Simulation summary

At the DFT (LDA) level, SnIn2GeP4 in Fmm2 shows a density of states within about 0.2 eV of the Fermi energy of 0.126 states/eV per atom.

According to AM05, Ta9Cu in Cmmm has a density of states within about 0.2 eV of the Fermi energy of 1.241 states/eV per atom.

At the DFT (PBEsol) level, Hf3RuRh2 in P4/mmm shows a density of states within about 0.2 eV of the Fermi energy of 0.741 states/eV per atom.

According to DFT (PBEsol), L21 MnPd2In (+3% equibiaxial strain in (001), other strain components zero) has a density of states within about 0.2 eV of the Fermi energy of 0.498 states/eV per atom, a Fermi velocity averaged over the Fermi surface of 6.884 10⁵ m/s, a spin polarization around the Fermi energy of -22.42 %, a highest spin magnetic moment among all atomic sites of 3.954 Bohr magnetons, a MAE (positive for easy axis) of 0.012 meV atom⁻¹ and a magnetocrystalline anisotropy constant K (K > 0 for an easy axis) of 0.118 MJ/m³. When unstrained MnPd2In (cubic, Fm-3m) is measured, the ordered moment is 4.3 μB (for Mn, 4.2 K).

At the r2SCAN+rVV10 level, ZrVS3Se in Pm shows a density of states within about 0.2 eV of the Fermi energy of 0.328 states/eV per atom, a spin polarization around the Fermi energy of 79.57 % and a highest spin magnetic moment among all atomic sites of 1.318 Bohr magnetons.

According to TPSS, 2H-NbSe2 in P63/mmc (ε_[11-20] = +1%, uniaxial) has a density of states within about 0.2 eV of the Fermi energy of 0.953 states/eV per atom.

According to DFT (PBEsol), PtIn3 in I4/mmm has a density of states within about 0.2 eV of the Fermi energy of 0.434 states/eV per atom and a Fermi velocity averaged over the Fermi surface of 9.083 10⁵ m/s.

At the BEEF-vdW level, NbGe in Immm (under uniaxial strain of +1.5% in the [100] direction, other dimensions fixed) shows a density of states within about 0.2 eV of the Fermi energy of 0.302 states/eV per atom and a Fermi velocity averaged over the Fermi surface of 3.277 10⁵ m/s.